DFT results

crystal & space group & case & functional & remark & result \\
\hline
MoSn2 & I4/mcm & - & HSE12 & - & electronic density of states near the Fermi level (within about 0.4 eV) 0.228 states/eV per atom \\
intermetallic Co$_2$PtNiAl$_4$ & R$\bar{3}$m & - & PBEsol & - & electronic density of states near the Fermi level (within about 0.4 eV) 0.554 states/eV per atom; spin polarisation in the vicinity of the Fermi level -12.38 %; maximum spin magnetic moment on a single atom 0.403 μB \\
intermetallic Sc$_4$Ni$_5$Zn & P4/mmm & neutral interstitial carbon (C$_{i}$), supercell size: 40 atoms & SG4 & doubtful: the cells may differ in a second way, such as a distortion that only some of them made, so their differences needn't come from the stated change & electronic density of states near the Fermi level (within about 0.4 eV) 0.597 states/eV per atom \\
Co2Ni2Cu3 & R3m & Fe substituting for Ni (site 1 of 2), 25% Fe & PBEsol & - & electronic density of states near the Fermi level (within about 0.4 eV) 0.853 states/eV per atom; spin polarisation in the vicinity of the Fermi level -46.89 %; total spin magnetic moment of the cell 10.35 μB; maximum spin magnetic moment on a single atom 2.455 μB \\
CaScS2 & R-3m & neutral N interstitial, 28-atom cell & TASK & - & electronic density of states near the Fermi level (within about 0.4 eV) 0.329 states/eV per atom \\
SrLaAuGe (strontium lanthanum gold germanide) & F$\bar{4}$3m & aluminum atom occupying a germanium lattice site (Al$_{Ge}$), 1-in-8 replacement & r²SCAN & - & electronic density of states near the Fermi level (within about 0.4 eV) 0.284 states/eV per atom \\
Ba$_4$Au$_5$Ge$_3$ (barium gold germanide) & Cm & neutral germanium monovacancy (V$_{Ge}$) (next to 3 Au), supercell size: 36 atoms & r²SCAN & - & electronic density of states near the Fermi level (within about 0.4 eV) 0.386 states/eV per atom \\
Sn$_3$Si$_7$ (tin silicide) & Imm2 & - & PBEsol & - & electronic density of states near the Fermi level (within about 0.4 eV) 0.133 states/eV per atom \\
Ag2BeSnTe4 & No. 121 & - & r²SCAN+SOC & doubtful: the average over energy may be far from the value at the Fermi level itself, and can even change the other way & electronic density of states near the Fermi level (within about 0.4 eV) 0.174 states/eV per atom \\
intermetallic BaCaZn & P4/mmm & strontium atom occupying a barium lattice site (Sr$_{Ba}$), 25% Sr-doped & LDA & - & electronic density of states near the Fermi level (within about 0.4 eV) 0.794 states/eV per atom \\
intermetallic Ca$_3$Zn$_9$In$_2$Ga & Fmm2 & - & BEEF-vdW & - & electronic density of states near the Fermi level (within about 0.4 eV) 0.421 states/eV per atom \\
intermetallic ZrCu$_4$Al$_8$ & Immm & neutral aluminum monovacancy (V$_{Al}$) (14-fold site), supercell size: 26 atoms & PBEsol & - & electronic density of states near the Fermi level (within about 0.4 eV) 0.301 states/eV per atom \\
Ca$_2$CuO$_3$ (calcium copper oxide) & Immm & bismuth atom occupying a copper lattice site (Bi$_{Cu}$), 20% Bi-doped & mBEEF & - & electronic density of states near the Fermi level (within about 0.4 eV) 0.159 states/eV per atom \\
Y$_2$Ni$_4$ZnAs$_3$ (yttrium nickel zinc arsenide) & C222 & copper atom occupying a nickel lattice site (Cu$_{Ni}$) (site 2 of 3), 1-in-12 replacement & r²SCAN & - & electronic density of states near the Fermi level (within about 0.4 eV) 0.483 states/eV per atom \\
intermetallic PdAl$_2$ & Fm$\bar{3}$m & lead atom occupying an aluminum lattice site (Pb$_{Al}$), 6.25% Pb-doped & r²SCAN & - & electronic density of states near the Fermi level (within about 0.4 eV) 0.369 states/eV per atom \\
intermetallic HfRhPtAl & I$\bar{4}$m2 & scandium atom occupying a hafnium lattice site (Sc$_{Hf}$), 1-in-8 replacement & HSE06 & - & electronic density of states near the Fermi level (within about 0.4 eV) 0.205 states/eV per atom \\
intermetallic Ga$_2$Sn$_2$Bi & I4/mmm & neutral native gallium interstitial (Ga$_{i}$), supercell size: 25 atoms & mBEEF & - & electronic density of states near the Fermi level (within about 0.4 eV) 0.452 states/eV per atom \\
LaGeI & P-3m1 & neutral Ge vacancy, 24-atom cell & HSE06+D3(BJ) & doubtful & electronic density of states near the Fermi level (within about 0.4 eV) 0.230 states/eV per atom \\
intermetallic CaCu$_6$Al$_6$ & C2/m & neutral aluminum monovacancy (V$_{Al}$) (site 3 of 3), supercell size: 26 atoms & r²SCAN & - & electronic density of states near the Fermi level (within about 0.4 eV) 0.330 states/eV per atom \\
γ-Ti$_3$O$_5$ & C2/c & nitrogen atom occupying an oxygen lattice site (N$_{O}$) (site 1 of 3), 1-in-20 replacement & HSE06 & - & electronic density of states near the Fermi level (within about 0.4 eV) 0.146 states/eV per atom \\
intermetallic Pt$_3$In$_2$ & P6$_3$/mmc & - & r²SCAN+D3(BJ)-ATM & doubtful & electronic density of states near the Fermi level (within about 0.4 eV) 0.207 states/eV per atom \\
MnFe14Ge & Cmmm & neutral Fe vacancy (site 3 of 6), 32-atom cell & r²SCAN & - & electronic density of states near the Fermi level (within about 0.4 eV) 0.714 states/eV per atom; spin polarisation in the vicinity of the Fermi level -51.13 %; total spin magnetic moment of the cell 77.37 μB; maximum spin magnetic moment on a single atom 3.408 μB \\
intermetallic Fe$_2$Pt$_5$Ni$_5$ & C2/m & neutral platinum monovacancy (V$_{Pt}$) (next to 2 Fe, 7 Ni and 3 Pt), supercell size: 36 atoms & SOGGA & - & electronic density of states near the Fermi level (within about 0.4 eV) 1.221 states/eV per atom; spin polarisation in the vicinity of the Fermi level -37.99 %; total spin magnetic moment of the cell 32.92 μB; maximum spin magnetic moment on a single atom 3.049 μB \\
intermetallic TiCu$_2$Al & P4mm & - & r²SCAN & - & electronic density of states near the Fermi level (within about 0.4 eV) 0.425 states/eV per atom \\
intermetallic Nb$_2$Mo$_3$ & R$\bar{3}$m & neutral interstitial boron (B$_{i}$), supercell size: 35 atoms & r²SCAN & - & electronic density of states near the Fermi level (within about 0.4 eV) 0.534 states/eV per atom \\
N1 Ni1 O1 Sc1 & Pmmm & neutral interstitial hydrogen (H$_{i}$), supercell size: 32 atoms & LDA & - & electronic density of states near the Fermi level (within about 0.4 eV) 0.428 states/eV per atom; total spin magnetic moment of the cell 0.048 μB; maximum spin magnetic moment on a single atom 0.947 μB \\
Ti6CO2 & P-31m & - & r²SCAN & - & electronic density of states near the Fermi level (within about 0.4 eV) 0.745 states/eV per atom \\
YTaGe (yttrium tantalum germanide) & I4/mmm & niobium atom occupying a tantalum lattice site (Nb$_{Ta}$), 1-in-10 replacement & r²SCAN+SOC & - & electronic density of states near the Fermi level (within about 0.4 eV) 0.813 states/eV per atom \\
Zr2AgS4 & Fd-3m & - & PBEsol & - & electronic density of states near the Fermi level (within about 0.4 eV) 0.391 states/eV per atom \\
Ni$_5$Sb$_2$ (nickel antimonide) & P$\bar{1}$ & - & HSE06 & - & electronic density of states near the Fermi level (within about 0.4 eV) 0.467 states/eV per atom \\
intermetallic Mn$_2$Fe$_3$ & P4/mmm & chromium atom occupying a manganese lattice site (Cr$_{Mn}$) (site 1 of 2), 12.5% Cr-doped & MVS & - & electronic density of states near the Fermi level (within about 0.4 eV) 0.917 states/eV per atom; spin polarisation in the vicinity of the Fermi level -41.74 %; total spin magnetic moment of the cell 62.77 μB; maximum spin magnetic moment on a single atom 3.568 μB \\
Sc3Ni8Sn & Cm & neutral Ni vacancy (site 1 of 4), 36-atom cell & vdW-DF-C09 & - & electronic density of states near the Fermi level (within about 0.4 eV) 0.878 states/eV per atom \\